Calculated properties

formula	symmetry	system	method	remark	result
GdCoSi2(110) surface	Cmcm, no. 63	Gd termination above Si	r2SCAN meta-GGA	-	vacuum work function 3.16 eV
ordered Hg0.5Cd0.5Te	Pmn21, no. 31	lithium substituting for cadmium	HSE06 hybrid DFT	-	acceptor ionization energy (0/-) 0.04 eV; transition level ε(0/-) measured down from the CBM 0.68 eV
In4AsP3	Amm2	Ge on P's site, site 2b at 0.5 0 0.37, in the growth that favours it most	r2SCAN+rVV10 with HSE06 band edges	-	defect formation energy at the valence band maximum (q = 0) 1.10 eV; defect formation energy at the valence band maximum (q = -1) 1.24 eV
CsTa3O6(SeO3)2	P-3m1	W on Ta's site, site 2d at 1/3 2/3 0.3	HSE06 hybrid DFT	further charges may be stable	transition level ε(+/2-) measured from the VBM 3.47 eV; transition level ε(+/2-) measured down from the CBM 0.68 eV
MgTi0.375Ge0.625O3	R-3, no. 148	substitutionally disordered alloy	r2SCAN meta-GGA	-	heat of formation -2.67 eV atom⁻¹
YSBr	Pmmn, no. 59	-	r2SCAN+rVV10	-	E_exfol 12.9 meV/Å²; exfoliation energy 47 meV atom⁻¹; ionisation energy of the monolayer 7.18 eV; electron affinity E_EA of the free-standing monolayer 3.78 eV; monolayer thickness between outermost atomic centers 6.21 angstrom
SrMgSi2(410) surface	Pnma, no. 62	Si termination above Si and 2 Si	r2SCAN meta-GGA	-	vertical relaxation of surface silicon (negative towards the centre of the slab) -0.08 angstrom
Rb3AuGe4	Pmmn, no. 59	antimony substituting for germanium, defect at 4f (0.55, 0.25, 0.56), synthesis conditions under which it forms most readily	r2SCAN with HSE06 band edges	further charges may be stable	defect formation energy E^f for a mid-gap Fermi level 0.51 eV
YMgCu2(10-11) surface	P63/mmc, no. 194	half a plane of Mg termination above Y	r2SCAN meta-GGA	-	surface energy per unit area 1.34 J/m^2
Ba2MgB6O12	R-3, no. 148	potassium substituting for barium	r2SCAN with HSE06 band edges	further charges may be stable	acceptor ionization energy (0/-) 1.68 eV; transition level ε(0/-) measured down from the CBM 5.52 eV
chromium nitride (CrN)	Immm, no. 71	-	r2SCAN meta-GGA	-	Cr–N nearest-neighbor distance 2.07 angstrom
half-Heusler MgCuBi(111) surface	-	Bi termination above Cu and, on the other side, Mg termination above Cu	r2SCAN meta-GGA	-	γ_avg 0.89 J/m^2; mean direction-averaged surface stress (tensile positive) 1.5 N/m